First-principles data

Compound	Space group	Method	Formation energy [eV per atom]
monoclinic AgPS3	C2/m, #12	r2SCAN+D4	-0.24